Simulation summary

crystal	space group	case	theory	result
HfTiRu3	P4mm	-	PBEsol+DMFT	largest screened d-shell local moment in the paramagnetic phase 0.185 μ_B; instantaneous d-shell moment (maximum over sites) 1.597 μ_B; quasiparticle mass enhancement 1.185
Nb2MnFeIr2Al2	P-4m2	-	PBEsol+DMFT	largest screened d-shell local moment in the paramagnetic phase 1.048 μ_B; instantaneous d-shell moment (maximum over sites) 1.903 μ_B; quasiparticle mass enhancement 2.513
HfMoWN3	Imm2	at 5 GPa	PBEsol+DMFT	largest screened d-shell local moment in the paramagnetic phase 0.150 μ_B; instantaneous d-shell moment (maximum over sites) 1.675 μ_B; quasiparticle mass enhancement 1.085
YNbGe	I4/mmm	-	PBEsol+DMFT	largest screened d-shell local moment in the paramagnetic phase 0.130 μ_B; instantaneous d-shell moment (maximum over sites) 1.734 μ_B; quasiparticle mass enhancement 1.044
Cr4AlN3	P63/mmc	-	PBEsol+DMFT	largest screened d-shell local moment in the paramagnetic phase 2.762 μ_B; instantaneous d-shell moment (maximum over sites) 3.027 μ_B
Zr3NiO	Cmcm	-1% uniaxial strain along [100]	PBEsol+DMFT	largest screened d-shell local moment in the paramagnetic phase 0.055 μ_B; instantaneous d-shell moment (maximum over sites) 1.060 μ_B; quasiparticle mass enhancement 1.058
Co3Pt2Pd5	P4/mmm	-	PBEsol+DMFT	largest screened d-shell local moment in the paramagnetic phase 1.846 μ_B; instantaneous d-shell moment (maximum over sites) 1.994 μ_B
Al4NbGa3	I4/mmm	-	PBEsol+DMFT	largest screened d-shell local moment in the paramagnetic phase 0.131 μ_B; instantaneous d-shell moment (maximum over sites) 1.713 μ_B; quasiparticle mass enhancement 1.059